Calculated properties

At the HISS level, the (100) surface of KEuPdO3 in C2/m (6.3 Å film) shows an ionisation energy of 4.60 eV. According to HSE06, the (11-20) surface plane of lead sesquioxide in #148 (11.5 Å thick film) has an ionisation energy of 6.49 eV. At the r2SCAN level, the (110) surface of YScIn2N4 in P4mm (4.7 Å film) shows an ionisation energy of 3.85 eV. At the PBEsol level, the (10-10) surface plane of Ga6P5As in #157 (11.6 Å thick film) shows an ionisation energy of 5.33 eV. At the PBEsol level, the (010) surface plane of Cd2MgSSe2 in #36 (10.9 Å thick film) shows an ionisation energy of 5.96 eV. According to GAM, the (11-20) surface plane of ZnCd2MgS4 in #160 (10.0 Å thick film) has an ionisation energy of 6.13 eV. At the PBEsol level, the (100) surface plane of SnHg2SiAs4 in #82 (9.0 Å thick film) shows an ionisation energy of 4.95 eV. At the rev-vdW-DF2 level, a sheet of Sn7MgO8 in #38 (N = 2 layers) (remark: doubtful) shows an ionisation energy of 4.59 eV. At the r2SCAN+SOC level, a sheet of ZrP2O6F2 shows an ionisation energy of 8.28 eV. At the r2SCAN level, the (11-20) surface of Pb2CGe in R3m (4.0 Å film) shows an ionisation energy of 4.58 eV. According to HSE06, a (11-20) film of CuMgAs (film thickness ~8 Å, plane indexed on the ordered lattice) (remark: doubtful: this k-mesh is coarse for a metal) has an ionisation energy of 4.62 eV. At the LDA level, the (001) surface plane of GaAgOS in #14 (11.6 Å thick film) shows an ionisation energy of 6.32 eV. According to LDA, a sheet of nickel diselenide in #164 (1L) has an ionisation energy of 4.87 eV. At the HISS level, a neutral missing Cl atom (1-fold site) in a sheet of silver tetrachloroaurate (36-site supercell) shows an ionisation energy of 8.16 eV. At the HSE06 level, the (10-10) surface plane of Cd2MgSe3 in #164 (3.4 Å thick film) shows an ionisation energy of 5.76 eV. At the vdW-DF2 level, the (110) surface of BeTlCl3 in C2/m (20.4 Å film) shows an ionisation energy of 7.28 eV. According to PBEsol, the (001) surface of Cs2HfCl4Br2 in C2/m (12.2 Å film) has an ionisation energy of 6.48 eV. At the PBEsol level, the (100) surface plane of Cd3BeS4 in #121 (8.4 Å thick film) shows an ionisation energy of 6.09 eV. At the HLE17 level, the (11-20) surface plane of AlGa2InP4 in #156 (9.8 Å thick film) shows an ionisation energy of 6.70 eV. According to HSEsol, a (11-20) film of HgSrO2 (≈12 Å thick, Hg → Zn substitution at the outermost Hg sites) has an ionisation energy of 5.38 eV. According to PBEsol, the (11-20) surface of SrBeSbH in P3m1 (4.2 Å film) has an ionisation energy of 4.37 eV. At the MS1 level, the (010) surface plane of Hg2Cd3S2Te3 in #8 (8.8 Å thick film) shows an ionisation energy of 5.47 eV. At the HISS level, the (100) surface plane of CrBa2O3F in #129 (7.9 Å thick film) shows an ionisation energy of 4.23 eV. According to r2SCAN, the (001) surface of LaSe2 in P21/c (16.8 Å film) has an ionisation energy of 4.88 eV.